## AuAgCa4N (Cmcm, #63)
DFT (r2SCAN) results
imaginary dielectric function ε_2 (interband only) at 3 eV: 5.0
imaginary dielectric function ε_2 (interband only) at 5 eV: 3.4

## Zn2MgLa (P6_3/mmc, #194)
DFT (r2SCAN) results
imaginary dielectric function ε_2 (interband only) at 0.5 eV: 28
imaginary dielectric function ε_2 (interband only) at 0.75 eV: 22
imaginary dielectric function ε_2 (interband only) at 1 eV: 38
imaginary dielectric function ε_2 (interband only) at 1.25 eV: 36
imaginary dielectric function ε_2 (interband only) at 1.5 eV: 36
imaginary dielectric function ε_2 (interband only) at 2 eV: 27

## Rh6Ge2Si (P-62m, #189)
DFT (r2SCAN) results
imaginary dielectric function ε_2 (interband only) at 3 eV: 12
imaginary dielectric function ε_2 (interband only) at 5 eV: 8.1

## GaPt6Pd2 (P4_2/mnm, #136)
DFT (r2SCAN) results
imaginary dielectric function ε_2 (interband only) at 3 eV: 11
imaginary dielectric function ε_2 (interband only) at 5 eV: 5.4

## GaCr2Mo (P4_2/mmc, #131)
DFT (r2SCAN) results
imaginary dielectric function ε_2 (interband only) at 0.5 eV: 76
imaginary dielectric function ε_2 (interband only) at 0.75 eV: 53
imaginary dielectric function ε_2 (interband only) at 1 eV: 43
imaginary dielectric function ε_2 (interband only) at 1.25 eV: 31
imaginary dielectric function ε_2 (interband only) at 1.5 eV: 26
imaginary dielectric function ε_2 (interband only) at 2 eV: 20

## Mg2Rh5ZnB2 (P4/mbm)
DFT (r2SCAN) results
imaginary dielectric function ε_2 (interband only) at 0.5 eV: 44
imaginary dielectric function ε_2 (interband only) at 0.75 eV: 38
imaginary dielectric function ε_2 (interband only) at 1 eV: 25
imaginary dielectric function ε_2 (interband only) at 1.25 eV: 20
imaginary dielectric function ε_2 (interband only) at 1.5 eV: 20
imaginary dielectric function ε_2 (interband only) at 2 eV: 14

## Ta2Ni9Ge (P4/mmm)
DFT (r2SCAN) results
imaginary dielectric function ε_2 (interband only) at 0.5 eV: 21
imaginary dielectric function ε_2 (interband only) at 0.75 eV: 38
imaginary dielectric function ε_2 (interband only) at 1 eV: 41
imaginary dielectric function ε_2 (interband only) at 1.25 eV: 49
imaginary dielectric function ε_2 (interband only) at 1.5 eV: 55
imaginary dielectric function ε_2 (interband only) at 2 eV: 31

## ZrCo2Ge (Fm-3m, #225)
DFT (r2SCAN) results
imaginary dielectric function ε_2 (interband only) at 3 eV: 22
imaginary dielectric function ε_2 (interband only) at 5 eV: 12

## Sc2ZnS (Cmcm)
DFT (r2SCAN) results
imaginary dielectric function ε_2 (interband only) at 3 eV: 5.6
imaginary dielectric function ε_2 (interband only) at 5 eV: 5.9

## MnTeS (P3m1, #156)
r2SCAN+rVV10 results
imaginary dielectric function ε_2 (interband only) at 0.5 eV: 16
imaginary dielectric function ε_2 (interband only) at 0.75 eV: 15
imaginary dielectric function ε_2 (interband only) at 1 eV: 16
imaginary dielectric function ε_2 (interband only) at 1.25 eV: 18
imaginary dielectric function ε_2 (interband only) at 1.5 eV: 13
imaginary dielectric function ε_2 (interband only) at 2 eV: 16

## Ga5Au7 (P-1, #2)
DFT (r2SCAN) results
imaginary dielectric function ε_2 (interband only) at 0.5 eV: 107
imaginary dielectric function ε_2 (interband only) at 0.75 eV: 86
imaginary dielectric function ε_2 (interband only) at 1 eV: 62
imaginary dielectric function ε_2 (interband only) at 1.25 eV: 44
imaginary dielectric function ε_2 (interband only) at 1.5 eV: 35
imaginary dielectric function ε_2 (interband only) at 2 eV: 23

## Au3RuNb12 (Pmmm, #47)
DFT (r2SCAN) results
imaginary dielectric function ε_2 (interband only) at 0.5 eV: 137
imaginary dielectric function ε_2 (interband only) at 0.75 eV: 91
imaginary dielectric function ε_2 (interband only) at 1 eV: 66
imaginary dielectric function ε_2 (interband only) at 1.25 eV: 53
imaginary dielectric function ε_2 (interband only) at 1.5 eV: 44
imaginary dielectric function ε_2 (interband only) at 2 eV: 34